compound & space group & case & functional & remark & result \\
\hline
the aqueous equilibrium [MoO3(OH)]⁻ + H2O2 ⇌ [MoO2(O2)(OH)]⁻ + H2O & - & ligand, in any protonation state: peroxide & PBE0-D3(BJ)/SMD//B3LYP-D4 with 12 explicit outer waters & not checked against measurements, and ωB97M-V/SMD's mean absolute error on binding constants is 1.8 log units & logarithmic equilibrium constant log K at 25 °C 2.7 \\
[Cd(NH$_2$OH)(OH)(H$_2$O)$_4$]+ in aqueous media & - & octahedral, singlet, ligand bound by 1 amine N, protonated at O on N; ligand, in any protonation state: hydroxylamine & B3LYP-D4/C-PCM with 12 explicit outer waters & - & average Cd–N(amino) bond distance 2.384 Å; mean bond length ⟨Cd–OH⟩ 2.274 Å; average Cd–O distance to the coordinated water molecules 2.380 Å; number of hydrogen bonds donated to outer-sphere water molecules 8; number of solute–outer water hydrogen bonds with the solute as acceptor 7 \\
nitrogen-on-oxygen substitutional defect in InGaZnO$_4$ (amorphous) & - & charge +1, as N bonded to an O, with O bonded to Ga at 1.90 Å, Zn at 2.11 Å, In at 2.26 Å, and N bonded to Ga at 2.01 Å, Zn at 2.02 Å, In at 2.16 Å & r2SCAN meta-GGA & a learned potential made the glass & d(O–N) 1.581 Å; highest defect-mode frequency in the harmonic, fixed-host approximation 725 cm-1; Bader effective charge of that O -0.94 e; Bader effective charge of that N -0.88 e \\
amorphous SiO$_2$ with 4.1 OH per 100 Å² of surface & - & full inhibitor layer of HCOOH (bound by HCOOH + OH* → CHO2* + H2O), 4.1 molecules per nm² in a 1.45 nm² surface cell & rev-vdW-DF2//r2SCAN+rVV10 & r2SCAN+rVV10 missed its lab check on layers' densities and losses; one patch of a glass that a learned potential made; the full layer is unfavourable at 200 °C and 100 Pa; the slab has a lower form & mean reaction energy per molecule 0.28 eV; reaction energy of putting back the most weakly held molecule 0.43 eV \\
CsRu2As2 & I4/mmm & r2SCAN structure & HSE06 + Boltzmann transport with a constant mean free path & the same calculation in r2SCAN missed its lab check; so anisotropic that a polycrystal's value can lie far from the mean & apparent carrier concentration from the magnitude of the mean Hall coefficient at 295 K 1.09 ×10²² cm⁻³; μ$_H$(295 K) per nm of mean free path 2.51 cm² V⁻¹ s⁻¹ \\
gas-phase ion-pair formation e⁻ + pyrazole → C3H3N2⁺ (SMILES C1=C[N]N=C1) + H⁻ + e⁻ & - & - & ωB97M-V//ωB97X-D3(BJ) & not checked against measurements & thermochemical reaction threshold ΔE(0 K) 13.37 eV \\
OH-terminated wz-CoO(0001), 5.7 bridge-bonded OH per nm², a model for cobalt's native oxide & - & reaction O-H* + Ru(EtCp)2 → O-Ru(EtCp)* + EtCpH (Ru(EtCp)2 = bis(ethylcyclopentadienyl)ruthenium) at a full inhibitor layer of acetic acid (bound by AcOH + OH* → C2H3O2* + H2O; 5.7 per nm²), less one molecule per cell,, 1.40 nm² of surface per supercell & r2SCAN+rVV10 & not checked against measurements; from a constrained structure, not a true saddle & energy of the transition state with respect to the separated reactants 2.75 eV; activation energy E$_a$ referenced to the adsorbed state 3.60 eV; ΔE$_{TS}$, inhibited minus uninhibited surface, each at its best site 1.91 eV \\
O vacancy near the interface of SiO$_2$ on the polar faces of GaN & - & 0.7 Å into amorphous SiO$_2$ from interface 1 (Ga face, (0001), of GaN), site bonded to 2 Ga + 1 Si & r2SCAN meta-GGA & one site in one model; the same calculation in HSE06 missed its lab check & effective correlation energy U_eff at charge state +1 -0.39 eV; effective correlation energy U_eff at charge state 0 1.68 eV \\
aniline inhibitor adsorbed on uncovered Cu(111) & - & associative (non-dissociative) adsorption at 1.14 nm⁻² & rev-vdW-DF2 & the same calculation in r2SCAN+rVV10 missed its lab check & E$_{ads}$ (negative for stable adsorption) -0.91 eV \\
ZrHfO$_4$ & P2$_1$, monoclinic & substitutional C on the Zr site (C$_\text{Zr}$), ordered alloy, at the chemical-potential limit that minimizes the defect formation energy, μ_C = -1.89 eV and μ_Zr = -9.04 eV referenced to the elements & r2SCAN with HSE06 band edges & not checked against measurements & formation energy at the VBM for charge state -3 14.92 eV; defect formation enthalpy with the Fermi energy at midgap 2.11 eV \\
amorphous oxide with a metal composition of In:Ga:Zn = 2:2:1 & - & O atom (bonded to 2 In and 1 Ga at 1.85 to 2.12 Å), non-defective cell, melt-quench realization 6 & r2SCAN with semicore states & such values missed their lab check; a learned potential made the glass & NQCC C_Q for ¹⁷O 4.43 MHz \\
Ru(C$_2$H$_5$)Cl(CO)$_3$* + H* → RuCl(CO)$_3$* + C$_2$H$_6$* step on the (0001) surface of Ru & - & - & harmonic transition-state theory on RPBE//rev-vdW-DF2 & - & log10 of the reverse rate constant in s⁻¹ at 300 °C, per site at unit coverages -2.1 \\
Si dangling bond (backed by two Si and one Ge) with added H near the interface of HfO2/SiO2 on Si0.5Ge0.5(001) strained to Si & - & 0.6 Å into the Si$_{0.5}$Ge$_{0.5}$ from interface 1, its upper (001) face against SiO$_2$ & HSE06 hybrid DFT & one site in one model; a lower structure may be missing; this method missed its lab check & energy required to remove the H atom to a free neutral atom at fixed defect charge 0 3.46 eV; energy gain upon attaching an isolated hydrogen atom with the electron chemical potential at the VBM of Si$_{0.5}$Ge$_{0.5}$ 3.46 eV; energy released on binding a free H atom with the Fermi level in the middle of the Si$_{0.5}$Ge$_{0.5}$ band gap 3.39 eV; E$_b$ vs. free H atom (E$_F$ = E$_c$ of Si$_{0.5}$Ge$_{0.5}$, > 0 if bound) 3.02 eV \\
Al$_2$MgO$_4$ spinel & Fd$\bar{3}$m, cubic & substitutional C on the Al site (C$_\text{Al}$) & HSE06 hybrid DFT & the host's gap may be too narrow; this method missed its lab check & (+/0) donor level above the valence band 4.31 eV; (+/0) donor level below the conduction band 2.87 eV; (0/-) acceptor level above the valence band 4.98 eV; (0/-) acceptor level below the conduction band 2.20 eV \\
gaseous RhF3⁻ & - & doublet, anion of: rhodium trifluoride & r2SCAN-D4//ωB97X-D3(BJ) & a ground state's spin is unsure & E$_{el}$(quartet) − E$_{el}$(doublet) 0.04 eV \\
antipolar o-Hf$_{0.5}$Zr$_{0.5}$O$_2$ (Pbca) with 12.5% B cation substitution compensated by 3.12% vacancies on the O sublattice & - & σ = 0, single SQS configuration, Hf$_{14}$Zr$_{14}$B$_4$O$_{62}$ & DFT-LDA & not checked against measurements & minimum pseudocubic lattice parameter 4.975 Å; intermediate edge length of the pseudocubic cell 5.040 Å; longest pseudocubic lattice constant 5.155 Å \\